Computed values

Formula, System, Method, Remark, Result
an N dangling bond (backed by two Si) with added F near the interface of Si3N4 on the polar faces of GaN, "1.8 Å into the amorphous Si3N4 from interface 2, the N face, (000-1), of GaN against Si3N4", DFT-r2SCAN, one site in one model; a metastable level in HSE06; the glass itself may hold the carrier; a lower structure may be missing; a nearby site is lower; a lower state of another sort isn't counted; the carrier is trapped on other atoms nearby; the same calculation in HSE06 missed its lab check, (+1/0) charge transition level above the VBM of GaN 0.55 eV
unmodified GaN (10-10) surface, "ordered monolayer of the alcohol C10H5F17O (R-OH → RO* + H*, R = 1H,1H,2H,2H-perfluorodecyl, H* on a surface anion), 2.03 molecules per nm², 1 per cell", optB88-vdW on rev-vdW-DF2 geometries, this kind of calculation missed its lab check; such changes were mostly too negative, "ΔWF upon coating (vacuum-level offset, band bending not included) 0.03 eV"